HfPtSe2Te2 (space group Pm, #6)
functional: r²SCAN+D3(BJ)
density: 8.370 g/cm³
mean NN distance: 2.607 Å
a-axis length: 6.345 Å
lattice constant b: 3.853 Å
unit cell dimension c: 6.385 Å
interaxial angle β in the conventional cell: 91.36 °